Computed values

PBE run on calcium hydride (space group P4/nmm), P = 16 GPa finished: density ρ = 2.438 g/cm3, average nearest-neighbor distance = 2.130 Å, shortest distance between calcium and a neighbouring atom = 2.089 Å [experiment: CaH2 (orthorhombic, Pnma) at ambient pressure: density 1.902 g/cm³]